DFT results

Al4SiO8 in C2/m | HSE | calculated direct band gap: 6.68 eV | calculated Eg^SOC: 6.63 eV; vs measured: Al4SiO8 (mullite, Pbam): band gap = 7.7 eV (single crystal, 2:1-mullite), band gap = 7.7 eV (single crystal, electron energy loss)